Formula & Symmetry & System & Method & γ_surf [J/m^2] \\
\hline
NaMnSi2O6 clinopyroxene & - & (110) surface plane, film thickness 12.6 Å & r2SCAN meta-GGA & 0.82 \\
ordered Sr0.5Ca1.5Zn & #99 & (110) surface plane, film thickness 7.9 Å & r2SCAN meta-GGA & 0.57 \\